Calculations on TiV3Ga2C2 (P3m1) with DFT (r2SCAN) yield a bulk modulus B of 181 GPa. Calculations on ordered Rb$_{0.5}$Na$_{0.5}$F (P4/nmm, no. 129) with DFT (r2SCAN) yield a conduction-band effective mass of 0.52 m_0. With DFT (r2SCAN), we obtain for TiFeCo2 (P4/mmm) a mean imaginary part of the interband dielectric function from 800 to 2500 nm of 16. Calculations on MnPaNpO$_{6}$ (C2/c, no. 15) with hybrid DFT (HSE06) yield a theoretical band gap of 2.88 eV. With DFT (r2SCAN), we obtain for Co2NiRh3 (Cmmm) a plasma frequency of 6.24 eV, a √⟨v_F²⟩ of 4.48 ×10⁵ m/s, an interconnect figure of merit ρλ of 7.04 ×10⁻¹⁶ Ω m², a minimum plasma frequency of 5.87 eV, a largest principal plasma frequency of 6.54 eV and a product of resistivity and electron mean free path along the most favourable axis of 5.98 ×10⁻¹⁶ Ω m². Calculations on Co$_{7}$Ge$_{3}$ (C2/m, no. 12) with DFT (r2SCAN) yield a volume dependence of the magnetic moment, ∂ln m/∂ln V of 0.83 and a bulk modulus under hydrostatic loading of 190 GPa. Calculations on K$_{2}$ZnSi$_{4}$O$_{10}$ (P2$_{1}$2$_{1}$2$_{1}$, no. 19) with r²SCAN shifted to the HSE06 gap yield an absorption threshold for vertical transitions at α = 1 μm⁻¹ of 6.37 eV, a theoretical absorption onset relative to the band gap of 0.17 eV, an absorption threshold for vertical transitions at α = 10 μm⁻¹ of 8.02 eV, a direct contribution to the absorption coefficient at 589 nm of 0.00 per μm and an ideal PCE at 0.5 μm absorber thickness (direct transitions only) of 0.0 %. With DFT (r2SCAN), we obtain for HfZrAs2 (P63mc) (remark: metallic, and in good metals electrons carry most of the heat) a Pugh's ratio B/G of 1.82, a P-wave velocity V$_{P}$ of 5.11 km s⁻¹, a transverse sound velocity of 2.88 km s⁻¹, a Debye sound velocity v$_{D}$ of 3.21 km s⁻¹, a Debye temp. of 351 K and a minimum phonon thermal conductivity of 0.82 W/(m·K). With DFT (r2SCAN), we obtain for Eu$_{2}$H$_{3}$Br (P$\bar{3}$m1, no. 164) an opposite-spin valence band edge below the VBM of 2.13 eV and a spin splitting between the conduction band edges of 0.43 eV. Calculations on La6GaSn2 (P-62m) with DFT (r2SCAN) yield a magnetic polarization J of 0.19 T and an electron spin polarisation at ε$_{F}$ of 98 %. Calculations on rock-salt YP (Fm-3m) with DFT (r2SCAN) yield a colour parameter L* of 66, a colour parameter a* of 2, a CIELAB b* of 1 and a C* value in CIELAB color space of 2. Calculations on NiCrTe2 (P21/c) with r²SCAN+rVV10 yield a ρλ along the worst axis of 185 ×10⁻¹⁶ Ω m². With DFT (r2SCAN), we obtain for DyHoTm$_{2}$N$_{4}$ (P2/m, no. 10) a hole effective mass along [010] of 0.47 m_0, a hole effective mass along the a axis of 0.47 m_0 and an effective mass of holes along c* of 0.48 m_0. Calculations on RbNa$_{2}$Cu$_{3}$As$_{2}$ (R$\bar{3}$m, no. 166) with r²SCAN with spin–orbit coupling yield a spin-orbit-induced spin splitting in the valence band of 0.00 meV, a valence-band spin-splitting coefficient α of 0.00 eV Å, a spin-splitting energy ΔE (CB) of 0.00 meV and a CB spin-splitting coefficient α of 0.00 eV Å. Calculations on Rh2FeSn (I4/mmm) with DFT (r2SCAN) yield an electric field gradient (EFG) V$_{zz}$ at rhodium nuclei of 1.72 ×10²¹ V/m², a (V$_{xx}$ − V$_{yy}$)/V$_{zz}$ at the Rh site of 0.02, an electric field gradient (EFG) V$_{zz}$ at iron nuclei of -1.27 ×10²¹ V/m², a (V$_{xx}$ − V$_{yy}$)/V$_{zz}$ at the Fe site of 0.01, an electric field gradient (EFG) V$_{zz}$ at tin nuclei of -2.81 ×10²¹ V/m² and a (V$_{xx}$ − V$_{yy}$)/V$_{zz}$ at the Sn site of 0.02. With r²SCAN+U shifted to the HSE06 gap, we obtain for GaTiF5 (C2/c) a RI at 589 nm (6° from the c axis) of 1.76, a refractive index n$_{b}$ at 589 nm of 1.83 and a refractive index (589 nm, nearly ⊥ bc plane) of 1.89. Calculations on Hf$_{2}$Ni$_{2}$Ga (Cmmm, no. 65) with DFT (r2SCAN) yield a wavelength of the reflectance dip of 460 nm and a reflectivity at the dip of 45 %. Calculations on Y$_{2}$Ir$_{4}$CuGe$_{3}$ (P$\bar{4}$m2, no. 115) with DFT (r2SCAN) yield a ⟨q$_{Bader}$⟩(Y) of 1.85 e, a ⟨q$_{Bader}$⟩(Ir) of -1.16 e, a ⟨q$_{Bader}$⟩(Cu) of 0.09 e and a ⟨q$_{Bader}$⟩(Ge) of 0.29 e. Calculations on KGaGeO$_{4}$ (P31c, no. 159) with DFT (r2SCAN) yield a ΔE(VB1–VB2) of 0.00 eV. With hybrid DFT (HSE06), we obtain for NaCrGe2O6 (C2/c) a theoretical band gap of 4.48 eV. Calculations on ordered CaTe$_{0.75}$Se$_{0.25}$ (Cmmm, no. 65) with r²SCAN+rVV10 shifted to the HSE06 gap yield a long-wavelength index of refraction of 2.40, an electronic contribution to the dielectric constant of 5.75, a n(589 nm) of 2.57, an optical birefringence (λ → ∞) of 0.002, an optical anisotropy Δn (589 nm) of 0.004 and an absorption threshold for vertical transitions at α = 1 μm⁻¹ of 3.29 eV. With r²SCAN+rVV10, we obtain for In$_{3}$Sb (P6$_{3}$/mmc, no. 194) a ρλ along the worst axis of 23.2 ×10⁻¹⁶ Ω m². With DFT (r2SCAN), we obtain for Nb$_{5}$Ru$_{6}$Cu (Immm, no. 71) an average Bader volume per Nb atom of 12.8 Å3, an average Bader volume per Ru atom of 17.8 Å3 and an average Bader volume per Cu atom of 12.0 Å3. Calculations on ordered Cu$_{3}$Sn$_{0.5}$Si$_{0.5}$ (Pmm2, no. 25) with DFT (r2SCAN) yield a mean atomic volume of 12.9 Å^3/atom.